{"compound": "ZrTaC2", "space_group": "R-3m", "system": "ε_[0001] = +2%, uniaxial", "method": "DFT (PBEsol)", "mean transverse strain [%]": -0.479}
{"compound": "In6PAs4Sb", "space_group": "R3", "system": "ε_[1-100] = +0.5%, uniaxial", "method": "DFT (PBE)", "mean transverse strain [%]": -0.146}